Computed values

Compound & Space group & System & Theory & Result \\
\hline
tetragonal PbZrO4 & No. 88 & - & HSEsol & magnetization M 0.00 μB per atom \\
monoclinic Ti3FeAs2 & No. 11 & - & r2SCAN meta-GGA & formation enthalpy -0.81 eV atom⁻¹ \\
rhombohedral Mn2Co4GaGe & No. 166 & - & r2SCAN meta-GGA & formation enthalpy -0.26 eV atom⁻¹ \\
monoclinic elemental phosphorus (P) & No. 12 & (110)-oriented surface & r²SCAN+rVV10 & γ_surf 0.14 J/m² \\
Th2B2C3 & C2/m & - & r2SCAN meta-GGA & shear modulus μ 96 GPa; elastic modulus (E) 242 GPa \\
monoclinic NaBaBO3 & No. 12 & - & diffusion Monte Carlo on cohesion (with LDA's fixed nodes) & DMC atomization energy per atom 5.659 eV atom⁻¹ \\
monoclinic TaV5C3 & No. 12 & - & r2SCAN meta-GGA & magnetization M 0.00 μB per atom \\
CoIn2 & Fddd & (111) surface, no spin & DFT (PBEsol) & workfunction 4.19 eV \\
Y2Rh3Al9 & Cmcm & - & r2SCAN meta-GGA & calculated density 5.23 g/cm3; formation energy ΔEcp relative to the most competing phases -101 meV atom⁻¹; atomization energy per atom 4.96 eV atom⁻¹; total density of states (TDOS) at EF 0.33 per eV per atom \\
Y3MoO6 & R-3 & (21-34) surface & r²SCAN+U & γ_surf 1.41 J/m² \\
orthorhombic Ti6AuGa5 & No. 71 & - & r2SCAN meta-GGA & theoretical energy band gap 0.00 eV \\
monoclinic LiNi3O4 & No. 12 & - & r²SCAN+U & magnetization M 0.12 μB per atom \\
Bi4SnTe7 & P-3m1 & - & r²SCAN+rVV10 & V/N 34.4 Å³/atom \\
cubic VFeSb & - & - & r2SCAN meta-GGA & calculated density 7.56 g/cm3; formation energy ΔEcp relative to the most competing phases 66 meV atom⁻¹; atomization energy per atom 4.09 eV atom⁻¹; total density of states (TDOS) at EF 0.22 per eV per atom \\
orthorhombic perovskite CaVO3 & - & - & PBEsol+DMFT at 600 K & smaller of the magnetic-ion shares of the valence and conduction band edge states in DMFT, taken as 0 when no gap exists or a wide band sets it 0.00 % \\
monoclinic Sr(SH)I & No. 11 & - & r²SCAN+rVV10 & V/N 27.5 Å³/atom \\